DFT results

Task: estimate the PBEsol on HSE06 geometries result for a complex of a Li interstitial defect and a Fe atom occupying a Ga lattice site in gallium nitride (GaN) (charge 0, spin 2, about Cs symmetry, nucleus: Ga with 4 N at 1.91 to 1.96 Å, 3.06 Å from the atom with the most spin, mean of 2 alike) (remark: the isotropic part lacks core polarization).
Answer: isotropic ⁶⁹Ga hyperfine coupling a 12.6 MHz and axial ⁶⁹Ga hyperfine coupling b (A∥ = a + 2b) 0.90 MHz

Task: estimate the r2SCAN on HSE06 geometries result for N on O's site next to Zn on Ga's site in β-Ga2O3 (C2/m) (charge +2, spin 1, on the Ga site with 4 O at a mean 1.84 Å and the O site with 3 Ga at a mean 1.91 Å, about C1 symmetry, nucleus: Ga with 5 O at 1.89 to 2.04 Å, 2.44 Å from the atom with the most spin) (remark: the ground state is unsure; the isotropic part lacks core polarization; in a test radical the isotropic part was over 25% off the all-electron value).
Answer: isotropic ⁶⁹Ga hyperfine coupling a -9.92 MHz and axial ⁶⁹Ga hyperfine coupling b (A∥ = a + 2b) 3.73 MHz